Computed values

With ωB97M-V//PBE0-D3(BJ), we obtain for the gas-phase reaction Y(Me-amd)3 + H2O → Y(OH)(Me-amd)2 + HMe-amd (Me-amd: N,N'-dimethylacetamidinato) (remark: not checked against measurements) a Gibbs free energy of reaction at 298 K and 1 bar of 4 kJ/mol, a Gibbs free energy of reaction at 500 K and 1 bar of -6 kJ/mol and a Gibbs free energy of reaction at 700 K and 1 bar of -18 kJ/mol.

Calculations on the gas-phase reaction [InMe2(OAc)]2 → 2 InMe2(OAc) with ωB97M-V//PBE0-D3(BJ) (remark: not checked against measurements) yield a Gibbs free energy of reaction at 298 K and 1 bar of 33 kJ/mol, a Gibbs free energy of reaction at 500 K and 1 bar of -9 kJ/mol and a Gibbs free energy of reaction at 700 K and 1 bar of -50 kJ/mol.